When C incorporated on the Bi sublattice (C_Bi) in Aurivillius-phase SBT in Cmc21 is calculated with DFT (r2SCAN), the net atomic charge of C from Bader analysis, defect charge state +1 is 2.34 e and the net atomic charge of C from Bader analysis, defect charge state -1 is 1.25 e.
We ran r2SCAN+rVV10 on a neutral C atom on As's site in bare InAs(110) surface (1.57 nm² simulation cell) and found that its net Bader charge on the C atom in the outermost atomic layer is -1.12 e, its q_Bader(C), second atomic layer is -1.35 e, its net atomic charge of C from Bader analysis, third layer is -1.35 e, its net Bader charge on the C atom, fourth atomic layer is -1.35 e and its C Bader charge, sixth atomic layer is -1.35 e.